Computed values

crystal & case & method & remark & result \\
\hline
AlN(0001), with NH2 on three in four of the top Al atoms and NH3 on the rest & Cl atom (in ClF, which has no bond to the surface; bonded to F; accepting 2 H bonds from N) of reacted ClF3 (split into ClF2 (with no bond to the surface) and F (on H)), coverage 1.00 per nm² & r²SCAN ΔSCF on r²SCAN+rVV10 geometries & not checked against measurements; the slab has an unscreened polarization field; other products may be lower; less sure, as electrons probably drifted into a level that the hole pulls down & Cl 2p3/2 chemical shift referenced to the chlorine atom bonded to 3 F in the free ClF$_3$ molecule -8.45 eV; Cl 2p3/2 BE shift due to final-state effects, referenced to Cl with 3 bonded F neighbors in ClF$_3$ vapor -1.72 eV \\
(Sr, Sn) co-doped layered hexagonal GaN with 16.7% Sr and 16.7% Sn on the cation sites, layers held flat & fully relaxed Ga$_{32}$Sr$_8$Sn$_8$N$_{48}$ supercell, one special quasi-random structure & r²SCAN+rVV10 & not checked against measurements & relative energy with respect to the wurtzite phase 363.7 meV per formula unit \\
clean Ge(100)-p(2×2) with buckled dimers & surface Ge atom (bonded to 3 Ge, and to O of the adsorbate; 0.6 Å below the adsorbate-free surface's top heavy atom) beside intact adsorbed Si(OEt)4, coverage = 0.78/nm2 & PBEsol ΔSCF on r²SCAN+rVV10 geometries & its lab check passed, but had no case like this; a 3p hole stands in for the 3d one & BE(Ge 3d5/2) relative to E$_{vac}$ of the surface prior to adsorption (single-line experimental calibration) 34.27 eV; binding energy offset of the germanium 3d5/2 photoemission peak from the substrate's own peak 0.45 eV \\
the gas-phase dissociative ionization e⁻ + YCl2(OtBu) → YCl(OtBu) + Cl⁺ + 2 e⁻ & - & B2GP-PLYP-D3(BJ)//ωB97X-D3(BJ) & not checked against measurements & 0 K thermochemical threshold energy 18.12 eV \\
amorphous GaZnO_x (Ga/Zn = 1/2) & O atom (neighbours Ga at 1.88 Å (which has 5 O), Zn at 1.97 Å (4 O), Zn at 1.98 Å (3 O), Zn at 1.98 Å (3 O); 2.61 Å from the defect) at an O vacancy (charge 0; the missing O was bonded to 1 Ga and 2 Zn; nearest metals Ga at 1.5 Å, Zn at 1.5 Å, Zn at 2.1 Å, Ga at 3.2 Å and Zn at 3.4 Å) & r²SCAN ΔSCF & not checked against measurements; a learned potential made the glass & O 1s core-level binding energy shift relative to the O average in the defect-free film -0.03 eV \\
fifth transition state in the aqueous oxidation of the Ge-Si bond of Ge(SiH3)2(OH)-SiH3 (a cluster model of SiGe) by H2O2 with F⁻ & 3 further explicit waters, etchant at 1 mol/L, its parts already together, multistep oxidation; at this point: Ge-O forms, O-O breaks and 3 H transfers & B3LYP-D4/C-PCM & - & length of the Ge–Si bond to the leaving group 2.901 Å; imaginary frequency magnitude 156 cm-1; length of the partially formed Ge-O bond 2.622 Å; angle between the incoming and leaving groups at the reaction center 36 degrees \\
the reaction SiHCH3* → SiCH3* + H* on Sc/Si-terminated ScSi(010) (axes c < a < b) & - & r²SCAN+rVV10//rev-vdW-DF2 & the same calculation in rev-vdW-DF2 missed its lab check & E$_a$ from the adsorbed reactant 0.49 eV \\
interstitial H near the interface of amorphous HfO2 on amorphous In2O3 & 0.9 Å into the amorphous In2O3 from interface 1, bonded to 1 O at charge +1, bonded to 1 In at charge -1, Fermi level at the VBM of amorphous In2O3, against H2 molecules & DFT-r2SCAN & one site in one model; its depth differs with its charge; not checked against measurements & E$_f$ (q = -1) 2.95 eV \\